DFT results

Crystal & Symmetry & Method & Remark & Enthalpy of mixing ΔH_mix from the Pm end members GaIn3P3As and GaIn3Sb3As [meV/atom] \\
\hline
Ga2In6Sb5PAs2 & Cm & vdW-DF & doubtful: it includes the strain energy of another functional's geometry & 15.66 \\